DFT results

* InGaZnO4 (P2/m), Ag on Ga's site, with its cations ordered, net spin 1 μB at charge +1 and 0 μB at charge 0: r²SCAN (remark: one charge would lose its carrier to a band; depends on the cell's size; such barriers missed their lab check, and real ones can be far lower) classical capture barrier from the configuration-coordinate curves (hole capture at charge 0) 0.15 eV
* solid Cu4(C3F5O2)4 (C3F5O2 has SMILES O=C([O-])C(F)(F)C(F)(F)F), molecular solid with P$\bar{1}$ symmetry, 2-formula-unit primitive cell, idealized ordered version of a disordered crystal: r2SCAN+rVV10//rev-vdW-DF2 (remark: the same calculation in rev-vdW-DF2 missed its lab check on differences between like compounds; melting and decomposition are ignored; the crystal's bond lengths may be wrong, to judge by measurements; a very soft mode may overstate the entropy and pressure) log10 of the vapor pressure in Pa (25 °C) -16.1, log10 of the vapor pressure in Pa (100 °C) -8.8, log10 of the vapor pressure in Pa (150 °C) -5.3, log10 of the vapor pressure in Pa (200 °C) -2.6, sublimation temperature at a vapor pressure of 1 Torr 598 K